Crystal & Space group & System & Method & Remark & Result \\
\hline
alpha-AlF$_{3}$ & R-3c, no. 167 & aluminum-site boron & DD-RSH-CAM & - & minimum B–F interatomic distance in charge state +2 1.35 Å; B off-site displacement, q = +2 0.76 Å; minimum B–F interatomic distance in charge state +1 1.33 Å; B off-site displacement, q = +1 0.70 Å; minimum B–F interatomic distance in charge state 0 1.34 Å; B off-site displacement, q = 0 0.64 Å \\
isolated Cu adatom on Cu(100) with in-surface Pd at a concentration of 1/4 ML & - & - & r2SCAN+rVV10 & not checked against measurements; the added element's arrangement is assumed & adatom migration barrier for hopping in the most favourable direction 0.630 eV; E$_{a}$ for exchange with a surface atom 0.908 eV \\
O interstitial at the Σ9 [1-10](114) symmetrical tilt boundary in bcc W & - & one O atom per 0.21 nm² of boundary, pulled along its normal at 0 K with the lateral lattice held, 34-site bicrystal 4.5 Å across at its narrowest with boundaries 13 Å apart, strain counted from the clean bicrystal's length, tension positive & DFT (r2SCAN) & not fully relaxed & normal stress at 15% elongation 17.7 GPa \\
O atom adsorbed on the clean Ta(110) surface & - & coverage 0.81 per nm² & RPA@PBEsol//r2SCAN+rVV10 & not checked against measurements & energy of adsorption, negative when adsorption is favorable -7.45 eV \\
Sn_S in free-standing monolayer penta-PdS$_{2}$ & - & - & hybrid DFT (HSE06) & depends on the cell's size; a hybrid suits the metal reservoir poorly; a lower bound, as the guest's own compounds aren't counted; not checked against measurements & neutral defect formation energy under S-rich conditions, with μ_Sn referenced to α-Sn 1.22 eV; neutral defect formation energy under Pd-rich conditions, with μ_Sn referenced to α-Sn 0.58 eV \\
the gas-phase ion-pair formation e⁻ + CClI2 → CClI⁺ + I⁻ + e⁻ & - & - & r2SCAN-D4//ωB97X-D3(BJ) & not checked against measurements & thermodynamic threshold energy at 0 K 7.26 eV \\
clean Mo(110) & - & reaction [C5H7O2]* + Hf(NMe2)4 → NMe2* + [C5H7O2]Hf(NMe2)3* (Hf(NMe2)4 = tetrakis(dimethylamido)hafnium) at a full inhibitor layer of acetylacetone (enol) (bound by Hacac → C5H7O2* + ½ H2; 3.3 per nm²), less one molecule per cell,, 1.54 nm² cell, gas at 10 Pa & transition-state theory on optB88-vdW//r2SCAN+rVV10 & not checked against measurements; the product can fall back, so it assumes a further step that takes 1 s; the reference layer relaxed to a lower form; with estimated vibrations & log10(r$_{net}$ / s⁻¹) per site at 150 °C, competing reactions neglected -17.0; log10(r$_{net}$ / s⁻¹) per site at 250 °C, competing reactions neglected -17.5; log10(r$_{net}$ / s⁻¹) per site at 350 °C, competing reactions neglected -17.7 \\
MgO & - & magnesium-site vacancy, charge -2 & DFT (r2SCAN) & such values missed their lab check, which had only other elements; the frozen core may make Mg's shifts 10 to 20% too large & initial-state chemical shift of the Mg 2p binding energy with respect to the defect-free host, averaged over 10 atoms located 2.9 Å from the center of the defect -0.83 eV; initial-state chemical shift of the Mg 2p binding energy with respect to the defect-free host, averaged over 2 atoms located 4.2 Å from the center of the defect -0.93 eV \\
AlN & - & nitrogen-site phosphorus, charge +1, spin 1/2, about C3v symmetry, nucleus: Al with 3 N at 1.85 Å and 1 P at 2.42 Å, 2.42 Å from the atom with the most spin & r2SCAN on HSE06 geometries & - & ²⁷Al C$_{Q}$ 18.8 MHz; atomic spin population (Voronoi partitioning) 0.069 electrons \\
gas-phase reaction Ge(iBu)Cl3 → GeCl3 + iBu & - & - & r2SCAN-D4//PBE0-D3(BJ) & - & bond dissociation energy at 298 K (as an enthalpy) 290.9 kJ/mol \\
gas-phase dissociative electron attachment e⁻ + GeMe3(dmae) → GeMe3 + dmae⁻ & - & dmae: 2-dimethylaminoethoxo & B2GP-PLYP-D3(BJ)//ωB97X-D3(BJ) & not checked against measurements & thermodynamic threshold energy at 0 K 2.32 eV \\
elementary step Al(N(CH$_{3}$)$_{2}$)3* + TaCl$_{5}$* → Al(N(CH$_{3}$)$_{2}$)3Cl* + TaCl$_{4}$* over Al$_{3}$Ta(110) with Al termination & - & - & harmonic transition-state theory on RPBE//rev-vdW-DF2 & the program warned about an electronic state & log10 of the reverse rate constant in s⁻¹ at 300 °C, per site at unit coverages -0.6 \\
pseudomorphic Ir on Nb(100) & - & 3 monolayers & r2SCAN+rVV10 & - & work function 4.64 eV; shortest adlayer–Nb(substrate) interatomic distance, first adlayer 2.68 Å; Bader charge per atom in the first layer -0.89 e; abs(m$_{s}$) per atom in the topmost layer, Hirshfeld partitioning 0.61 μB; d-band center of the top layer relative to the Fermi level -2.26 eV \\
single Mo atom adsorbed on the S side of free-standing 2H Janus MoSSe monolayer & - & - & dielectric-dependent range-separated hybrid r2SCAN & a charge is only barely stable & ground-state charge for electron chemical potential at midgap 1 e; most positive stable charge state 1 e; minimum stable defect charge q$_{min}$ -1 e \\
AlMe3 adsorbed on Si(111) with one Cl on each top Si atom & - & coverage 0.87 per nm², intact & r2SCAN+rVV10 & at best metastable, as a reacted form is lower in r2SCAN+rVV10 & Q$_{Bader}$(adsorbate), net 0.01 e; E$_{vac}$(after adsorption) − E$_{vac}$(before adsorption) 0.07 eV \\
the reaction RhCl(PF3)2* → Rh(PF3)2* + Cl* on Rh(111) precovered with 10.2 Si per nm² & - & 1.57 nm² cell & optB88-vdW//rev-vdW-DF2 & the same calculation in rev-vdW-DF2 missed its lab check on clean surfaces' barriers; an adsorbed state may be short-lived; it may split as it lands; no saddle, as the path falls straight to the products & energy barrier of the proposed pathway from the adsorbed reactant 0.23 eV \\
antipolar orthorhombic (Pbca) ZrO$_{2}$ with Y on 6.25% of cation sites, compensating vacancies on 1.56% and uncompensated vacancies on 3.12% of O sites & - & stress-free, one quasi-random Zr30Y2O61 cell & r2SCAN+rVV10 & not checked against measurements & total energy difference with respect to the polar Pca2_1 polymorph -6.4 meV per formula unit \\
gas-phase dissociative electron attachment e⁻ + Si(OMe)3(StBu) → Si(OMe)3⁻ + StBu & - & - & PBE0-D3(BJ)//ωB97X-D3(BJ) & not checked against measurements & thermodynamic threshold energy at 0 K 2.64 eV \\
free-standing (010) slab of monoclinic (P21/c) HfO$_{2}$ with 6 cation layers & - & with 2 × (O replaced by NH) on each face per 26 Å² cell & one-shot HSE06 on r2SCAN+rVV10 orbitals and geometries & this method missed its lab check; sensitive to the arrangement of H; the k-mesh can miss a band edge & E$_{vac}$ − E$_{VBM}$(bulk) averaged over both surfaces 6.53 eV \\
Hf$_{0.5}$Zr$_{0.5}$O$_{2}$ with the monoclinic P21/c structure, Er acceptors on 12.5% of the cation sublattice, O-site vacancies (3.12%) providing charge compensation & - & stress-free, one quasi-random Hf14Zr14Er4O62 cell & HSE06 on r2SCAN+rVV10 geometries & not checked against measurements; 4f levels left out & theoretical band gap (counting any defect levels) 5.15 eV \\
ZnInGaO$_{4}$ & R3m, no. 160 & potassium interstitial defect & r2SCAN with HSE06 band edges + a hydrogenic model with r2SCAN's band mass & a lower state may be missing; the host's gap may be too narrow & trap level E$_{t}$ − E$_{v}$ (0/+1) 3.00 eV; trap depth E$_{c}$ − E$_{t}$ (0/+1) 0.03 eV \\
cassiterite (SnO$_{2}$) & - & tin-site calcium, charge -2, no free-carrier scattering, 1e20 defects/cm³ & r2SCAN + T-matrix and Boltzmann transport & this method missed its lab check on dopants that give free carriers & mean inverse phonon lifetime at 1.5 THz from the defect mass difference alone 0.32 ns⁻¹; mean inverse phonon lifetime at 2 THz from the defect mass difference alone 1.1 ns⁻¹; mean inverse phonon lifetime at 3 THz from the defect mass difference alone 6.2 ns⁻¹; mean inverse phonon lifetime at 4 THz from the defect mass difference alone 25 ns⁻¹; mean inverse phonon lifetime at 6 THz from the defect mass difference alone 53 ns⁻¹; mean inverse phonon lifetime at 8 THz from the defect mass difference alone 40 ns⁻¹ \\
amorphous In-Ga-Zn oxide (In:Ga:Zn = 4:2:3) & - & O atom (bonded to 2 In and 2 Zn; 2.94 Å from the defect) at interstitial H (charge -1; as a hydroxyl; nearest metals In at 2.4 Å, In at 2.5 Å, Ga at 2.9 Å, Ga at 2.9 Å and In at 3.1 Å) & DFT (r2SCAN) & not checked against measurements; a learned potential made the glass; it may ionize in a larger cell; metals trap two of the electrons, and in HSE06 such forms are almost never as stable as charge +1; includes a lasting rearrangement of the glass; without the cell's charged background, about 0.2 eV higher per unit of positive charge; with the core hole its sign may differ & initial-state ΔBE(O 1s) vs. the O mean in the defect-free film 0.05 eV; defect-induced initial-state shift in the O 1s binding energy of the same atom -0.02 eV \\
gas-phase reaction GaCl2(NHMe) → GaCl2 + NHMe & - & - & PBE0-D3(BJ) & - & Ga-N bond length to the leaving ligand in the reactant 1.781 Å; total Mayer-Wiberg bond order to the leaving ligand 1.02; k$_{rel}$ (relaxed force constant) of the bond undergoing dissociation 423 N/m; Bader charge of the leaving ligand in the reactant -0.47 e; electronic dissociation energy to unrelaxed fragments 338 kJ/mol \\